DFT results

decomposition of SiH3Cl* to SiH3* + Cl* on Ru/Si-terminated RuSi(110) in the CsCl structure type, preloaded with 12.3 F/nm², 0.97 nm² of surface per periodic cell by optB88-vdW//rev-vdW-DF2 (remark: the same calculation in rev-vdW-DF2 missed its lab check on clean surfaces' barriers; the surface itself rearranges; the layer rearranges into a lower form than its reference; an adsorbed state may be short-lived; it may split as it lands; the layer has a lower arrangement that the search missed; the barrier may be far too high, as the path may not begin at the reactant's lowest pose; counts from the reactant's rearranged layer; the top may be too high, as its layer is in a higher form than the reactant's; may include a further rebuilding of the surface; only an estimate, as no saddle converged) -> transition-state energy relative to the adsorbed reactant 1.75 eV
MoSi2(10-11) surface reaction MoBr4* → MoBr3* + Br* (hexagonal crystal structure, Si-terminated slab) by optB88-vdW//rev-vdW-DF2 (remark: the same calculation in rev-vdW-DF2 missed its lab check; the surface itself rearranges; it probably has a faster way to split) -> transition-state energy relative to the adsorbed reactant 0.12 eV, ETS − E(gas-phase reactant) -3.00 eV
dissociation of adsorbed SiH4 into adsorbed SiH3 and H on F-precovered Rh(111) (11.9 F atoms per nm²), 1.01 nm² of surface per periodic cell by RPBE//rev-vdW-DF2 (remark: it may split as it lands) -> transition-state energy relative to the adsorbed reactant 1.17 eV
reaction Ti(C6H6)2* → Ti(cyclo[CCHCHCHCHCH])(C6H6)* + H* on Si-terminated C54-TiSi2(111) precovered with 8.8 Cl per nm², 1.82 nm² of surface per periodic cell by rev-vdW-DF2 (remark: this method missed its lab check on clean surfaces' barriers; the surface itself rearranges; an adsorbed state may be short-lived; the layer has a lower arrangement that the search missed; the barrier may be far too high, as the path may not begin at the reactant's lowest pose; the layer rearranges into a higher form than its reference, and a lower one may exist; may include a further rebuilding of the surface; only an estimate, as no saddle converged) -> transition-state energy relative to the adsorbed reactant 1.01 eV